Task: estimate the MACE-MPA-0 (machine-learned potential) result for ordered Pt2ZnSi0.25Ge0.75 [Cm].
Answer: G_Hill 35.45 GPa, Young's modulus (Voigt–Reuss–Hill average) 95.10 GPa, highest Γ-point phonon frequency of the simulation cell 330.7 cm^-1, energy of mixing ΔE_mix (reference states: Pt2ZnSi and Pt2ZnGe, both in space group P21/m) 1.009 meV atom⁻¹, Poisson's ratio (Voigt–Reuss–Hill average) 0.342 and speed of sound (longitudinal, polycrystalline) 3.372 km s⁻¹